HSE06 run on Si, Re interstitial, lowest-energy configuration for each charge state (remark: a charge isn't stable at this strain) finished: change in formation energy at -2% biaxial strain in the (001) plane (charge -1, Fermi level at the valence band top) = -145 meV, change in formation energy at +2% biaxial strain in the (001) plane (charge -1, Fermi level at the valence band top) = -165 meV
HSE06 run on monoclinic ZrO2 (P21/c), Ba on Zr's site, in its lowest form at each charge (remark: it may have changed its form; not checked against measurements) finished: change in formation energy at -2% biaxial strain in the (001) plane (charge -2, Fermi level at the valence band top) = 783 meV
HSE06 run on ZnO, As at the O position, lowest-energy configuration for each charge state (remark: it may have changed its form; not checked against measurements) finished: change in formation energy at -2% biaxial strain in the (001) plane (charge +1, Fermi level at the valence band top) = 223 meV
HSE06 run on InGaZnO4 (P2/m, monoclinic), Li at the Zn position paired with F at the O position, cation-ordered supercell, global-minimum configuration found per charge state (remark: the supercell may bias an open shell's anisotropy; a charge isn't stable at this strain; not checked against measurements) finished: change in formation energy at -2% biaxial strain in the (001) plane (charge +1, Fermi level at the valence band top) = 34 meV
HSE06 run on monoclinic HfO2 (P21/c, monoclinic), missing Hf atom paired with W at the Hf position, lowest-energy configuration for each charge state (remark: it may have changed its form; not checked against measurements) finished: change in formation energy at -2% biaxial strain in the (001) plane (charge -2, Fermi level at the valence band top) = 64 meV
HSE06 run on 4H-SiC, O at the C position paired with B at the C position, lowest-energy configuration for each charge state (remark: a charge isn't stable at this strain; not checked against measurements) finished: change in formation energy at -2% biaxial strain in the (001) plane (charge 0) = 413 meV
PBEsol run on rock-salt TaC (Fm-3m, cubic), Mn at the Ta position (remark: it may have changed its form; not checked against measurements) finished: change in formation energy at -2% biaxial strain in the (001) plane = -334 meV, change in formation energy at +2% biaxial strain in the (001) plane = 150 meV
HSE06 run on beta-Si3N4, missing N atom, lowest-energy configuration for each charge state (remark: the supercell may bias an open shell's anisotropy; a charge isn't stable at this strain; not checked against measurements) finished: change in formation energy at -2% biaxial strain in the (001) plane (charge 0) = -210 meV
HSE06 run on alpha-Al2O3 (R-3c, rhombohedral), missing O atom paired with Ge at the Al position, lowest-energy configuration for each charge state (remark: it may have changed its form; not checked against measurements) finished: change in formation energy at -2% biaxial strain in the (001) plane (charge -1, Fermi level at the valence band top) = 156 meV
HSE06 run on GaN, Ag at the Ga position, lowest-energy configuration for each charge state (remark: it may have changed its form; not checked against measurements) finished: change in formation energy at -2% biaxial strain in the (001) plane (charge 0) = 109 meV
HSE06 run on rhombohedral LaAlO3, H interstitial paired with a H interstitial, lowest-energy configuration for each charge state (remark: rough, as the host's stress is far from linear; it may have changed its form; not checked against measurements) finished: change in formation energy at -2% biaxial strain in the (001) plane (charge 0) = 235 meV, change in formation energy at +1% strain under uniaxial stress along [100] in the most favourable orientation (charge 0) = -36 meV
HSE06 run on anatase TiO2 (I41/amd, tetragonal), Bi at the Ti position, lowest-energy configuration for each charge state (remark: it may have changed its form; not checked against measurements) finished: change in formation energy at -2% biaxial strain in the (001) plane (charge -1, Fermi level at the valence band top) = 437 meV
HSE06 run on hexagonal La2O3, Y at the La position, lowest-energy configuration for each charge state (remark: the supercell may bias an open shell's anisotropy; it may have changed its form; not checked against measurements) finished: change in formation energy at -2% biaxial strain in the (001) plane (charge +1, Fermi level at the valence band top) = -26 meV